DFT results

Q: What does HISS give for a vacancy–Mg defect pair (V<sub>O</sub>–Mg<sub>Hf</sub>) in monoclinic HfO<sub>2</sub> (on the O site with 3 Hf neighbours at a mean 2.08 Å, net spin 0 μB at charge +2 and 1 μB at charge +1) (remark: one charge is never the lowest (negative U); one vibration describes it poorly; from an extrapolated curve; such values missed their lab check)?
A: The Huang Rhys factor (charge +2, from the geometry of charge +1) is 43.

Task: estimate the HISS result for a C-for-O substitution (C<sub>O</sub>) in baddeleyite (ZrO<sub>2</sub>) (on the O site with 3 Zr neighbours at a mean 2.09 Å, net spin 1 μB at charge +5 and 0 μB at charge +4, in a metastable form at charge +5) (remark: it has rearranged away from the named sites; one charge is never the lowest (negative U); one vibration describes it poorly; such values missed their lab check).
Answer: Huang Rhys factor (charge +5, from the geometry of charge +4) 28, effective phonon energy (charge +5, along the +5/+4 configuration coordinate) 85 meV, Huang Rhys factor (charge +4, from the geometry of charge +5) 38, effective phonon energy (charge +4, along the +5/+4 configuration coordinate) 45 meV and emission width at 0 K (electron capture at charge +5) 0.47 eV

Q: What does hybrid DFT (HSE06) give for a Zr–Zr defect pair (Zr<sub>Si</sub>–Zr<sub>Si</sub>) in α-quartz SiO<sub>2</sub> (No. 154) (net spin 0 μB at charge 0 and 1 μB at charge -1, in a metastable form at charge -1) (remark: the same atoms are lower as another defect; the pair isn't bound at some charges; one vibration describes it poorly; such values missed their lab check)?
A: The Huang Rhys factor (charge 0, from the geometry of charge -1) is 73, the effective phonon energy (charge 0, along the 0/-1 configuration coordinate) is 15 meV, the effective phonon energy (charge -1, along the 0/-1 configuration coordinate) is 18 meV and the emission width at 0 K (hole capture at charge -1) is 0.55 eV.

Q: What does hybrid DFT (HSE06) give for a Fe-for-La substitution (Fe<sub>La</sub>) in hexagonal La<sub>2</sub>O<sub>3</sub> (net spin 5 μB at charge 0 and 4 μB at charge -1) (remark: one vibration describes it poorly; such values missed their lab check)?
A: The Huang Rhys factor (charge 0, from the geometry of charge -1) is 34, the effective phonon energy (charge 0, along the 0/-1 configuration coordinate) is 52 meV, the Huang Rhys factor (charge -1, from the geometry of charge 0) is 48 and the effective phonon energy (charge -1, along the 0/-1 configuration coordinate) is 23 meV.